DFT results

[PBE0-D3(BJ)] gas-phase reaction SeH(OiPr) → SeH2 + Me2CO (remark: not checked against measurements): ΔH_rxn at 298 K = -51.5 kJ/mol, reaction entropy at 298 K and 1 bar = 161 J/(mol K)
[PW6B95-D3(BJ)//ωB97X-D3(BJ)] the gas-phase reaction SiCl3(CH2CH2CH3) + Si(O)(OSiH3)3 → SiCl3(CH2CH2CH2) + Si(OH)(OSiH3)3, second reactant: a molecular model of a non-bridging oxygen, which is an Si-O radical; surface modeled: silica (remark: not checked against measurements): Δ_rH(298 K) = -78.3 kJ/mol